Simulation summary

According to r2SCAN+D3(BJ), Ga5P2As3 in Imm2 has an average electron effective mass of 0.09 m0.